DFT results

Formula	Case	Functional	net magnetic moment μ [μB/atom]
TiNiSi-type CoMnSi	under +3% shear between [010] and [100]	PBE	1.15